DFT results

crystal, space group, case, experiment, functional, remark, result
ZrO₂, P2₁/c, at the lattice parameters of TiO₂, unstrained ZrO2 (phase not stated): static permittivity = 25 (approximate value), PBEsol, -, static dielectric constant 16.0
Ca4Te3Se, Pm-3m, -, -, RPBE, -, calculated Eg^dir 1.599 eV
TaHfGe₂Si₂, C2, -, -, SevenNet-0 (machine-learned potential), without LO-TO splitting, ω_max(Γ) 280 cm-1
ordered GaTe₀.₅Se₀.₂₅S₀.₂₅, P3m1, -, -, PBE+D3(BJ), -, lattice parameter a 3.902 Å; lattice parameter c 16.05 Å; volumetric mass density 5.063 g/cm³; mean NN distance 2.495 Å; min. S–1NN distance 2.437 Å; longest S–X distance (X = first-shell neighbor) 2.437 Å
BiScSr₂O₆, P4/mmm, -, -, MACE-MPA-0 (machine-learned potential), -, formation energy -2.49 eV atom⁻¹
Ni₃PtGe₄, Pm, +3% (001) biaxial strain, -, vdW-DF-cx, doubtful: it includes the strain energy of another functional's geometry, strain energy Es 21.01 meV/atom
Na4LiF5, I4/mmm, -, -, HSEsol, -, calculated Eg^dir 8.141 eV
Al₂NiRh, P4/mmm, -, -, r²SCAN, -, mean density of states in a window of roughly ±0.2 eV centred on EF 0.405 states/eV per atom; average vF 4.916 10⁵ m/s
BiSbS₃, -, isolated sheet, -, PBEsol, -, mean NN distance 2.722 Å; height difference Δz between the highest and lowest atoms 6.534 Å; lattice parameter a 3.922 Å; avg. 1NN shell distance (S site) 2.797 Å
SnSi7C8, Pm, +1.5% shear strain between [010] and [100], -, LDA, -, electron effective mass m* 0.34 m0
PbGeTi2O6, P4/mmm, on the lattice of PbGeHf2O6, -, PBE+U, -, electron effective mass m* 0.31 m0
PtTl4, Im-3m, -, -, PET-OMAD-S (machine-learned potential), -, mean atomic volume 27.9 A^3/atom